Simulation summary

compound & space group & case & measured & method & remark & work function [eV] \\
\hline
ordered GaP0.5As0.5 & - & slab cut parallel to the (0001) plane, about 13 Å thick, with aluminum in place of the outermost gallium & - & DFT-PBEsol & - & 3.9 \\
(10-10) La2Rh3Zn surface & P63/mmc, hexagonal & slab thickness = 9.6 Å & - & hybrid DFT (HSE06) & - & 2.8 \\
(110) Hf5Pd3 surface & P4/mmm, tetragonal & slab thickness = 11.4 Å & - & DFT-PBEsol & - & 3.9 \\
Zr3FeN & Cmcm & (110) surface, 12.5 Å film & - & SG4 & - & 2.9 \\
(10-10) MgSc4PtCu2 surface & R-3m, rhombohedral & slab thickness = 5.4 Å & - & HISS & - & 3.3 \\
(110) Sr2Pb surface & Pnma, orthorhombic & slab thickness = 9.1 Å & - & DFT (r2SCAN) & - & 2.7 \\
(10-10) Hf6CuTe2 surface & P-62m, hexagonal & slab thickness = 6.5 Å & - & hybrid DFT (HSE06) & - & 3.7 \\
Ir2RhAl8 & - & slab cut parallel to the (001) plane, thickness t ≈ 11 Å (ordered-cell indices), Ga substitution at the outermost Al sites & - & hybrid DFT (HSE06) & doubtful & 4.5 \\
(110) TiNiAg surface & I4mm, tetragonal & slab thickness = 6.7 Å & - & DFT (LDA) & - & 4.4 \\
(11-20) BaMoSbO6 surface & P312, trigonal & slab thickness = 5.4 Å & - & DFT-PBEsol & - & 5.5 \\
Mg2Ga2Al3 & C2/m & (100) surface, 9.5 Å film & - & vdW-DF-cx & - & 3.8 \\
(10-11) In surface & P63/m, hexagonal & slab thickness = 8.2 Å & In (I4/mmm): work function = 4.2 eV & BEEF-vdW & - & 4.1 \\